Computed values

wurtzite gallium nitride in No. 186, Li–Ge complex (LiGa–GeGa), charge -1, atom: Li with 4 N at 2.01 to 2.09 Å, part of the defect by r²SCAN ΔSCF (remark: such values missed their lab check, which had only other elements) → Li 1s core-level shift with respect to Li_Ga in the -2 charge state 0.51 eV, Li 1s initial-state CLS vs. Li_Ga (q = -2) 0.50 eV, final-state relaxation contribution to the Li 1s BE shift (reference: Li on the Ga sublattice at charge -2) 0.01 eV
wurtzite AlN in P63mc, Hf on Al's site next to Li on Al's site, charge -1, atom: Li with 4 N at 1.98 to 2.08 Å, part of the defect by r²SCAN ΔSCF (remark: such values missed their lab check, which had only other elements) → Li 1s core-level shift with respect to Li_Al in the -2 charge state 0.62 eV, Li 1s initial-state CLS vs. Li_Al (q = -2) 0.66 eV, final-state relaxation contribution to the Li 1s BE shift (reference: Li on the Al sublattice at charge -2) -0.04 eV